Computed values

1. quartz (SiO₂) (space group #154), complex of C replacing O and C replacing Si, charge +1, spin 1/2, about C1 symmetry, nucleus: O with 1 C at 1.28 Å and 1 Si at 1.71 Å, 2.41 Å from the atom with the most spin: r2SCAN on HSE06 geometries (remark: in a test radical the isotropic part was over 25% off the all-electron value) isotropic ¹⁷O hyperfine constant A_iso -8.95 MHz, oxygen-17 anisotropic hyperfine constant b, defined by A∥ = a + 2b -9.60 MHz
2. amorphous indium zinc oxide with an atomic In:Zn ratio of 1:2, quenched structure 2, no defects: LAK ΔSCF on r2SCAN geometries (remark: such values missed their lab check; a learned potential made the glass) change in the site-averaged binding-energy spacing ΔEB(O 1s − In 3d) on going from crystalline In₂O₃ to the sample 0.02 eV, change in the site-averaged binding-energy spacing ΔEB(O 1s − Zn 2p) on going from crystalline ZnO to the sample -0.50 eV
3. first transition state for Mo–O bond cleavage in MoO₂(OH)-OMoO₂OH (MoO₃ cluster model) by H₃PO₄ in water, 3 further explicit waters, etchant at 1 mol/L, a path on which the metal first binds the new group; at this point: Mo-O forms: ωB97M-V/SMD//B3LYP-D4 Mo(central)–O(leaving) Wiberg index 0.79, IAO charge on the central Mo atom 1.93 e, IAO charge on the leaving O -0.82 e, Wiberg index for the partially formed Mo-O bond 0.04
4. dissociative ionization of gaseous BCl(PH₃) into B(PH₃) + Cl⁺ + 2 e⁻ by electron impact: B2GP-PLYP-D3(BJ)//ωB97X-D3(BJ) (remark: not checked against measurements; a ground state's spin is unsure; the neutral has a lower form) thermodynamic threshold energy at 0 K 17.66 eV
5. Sn segregated to the coincidence interface between Cu(111) and Ru(0001), 0.72 nm² of interface per solute atom, supercell with 13:12 surface cells, rotation angle 16.1°, in-plane strains in Ru of -2.7% and -2.7%: GGA-PBEsol (remark: the same calculation in r2SCAN missed its lab check; an idealized interface, with no sites tried inside the Ru; the conductor would break within itself first) Rice-Wang embrittlement energy per solute atom, signed negative for embrittlers and positive for cohesion enhancers, solute ending up on the Cu fracture surface -1.04 eV
6. rutile TiO₂/SnO₂ (001) superlattice, 1 and 1 cation planes in turn, stress-free, space group Cmm2, the ideal rutile cell's axes a ≤ b, single domain at 0 K and fixed strain: GGA-PBEsol (remark: the same calculation in r2SCAN+rVV10 missed its lab check; undoped rutile TiO2 comes out much too soft) average total (electronic + ionic) dielectric constant 29.2, static εr normal to the layers 42.4, static dielectric tensor component εaa 22.6, b-axis static k value 22.6, static dielectric constant along c 42.4
7. Heusler Cu₂TiAl: RPBE + Boltzmann transport (remark: the same calculation in r2SCAN missed its lab check) carrier mean free path of the electrons at 295 K, as the ρλ product over the electron-phonon resistivity 7.02 nm, current-weighted average mean free path of electrons at 295 K 7.17 nm
8. TiSi (space group #62), P replacing Si: LAK + defect scattering theory (remark: not checked against measurements; only the initial slope, as a whole at.% may add far less; may not be converged with the cell's size) orientationally averaged specific residual resistivity (dilute limit) 4.40 μΩ cm per at.%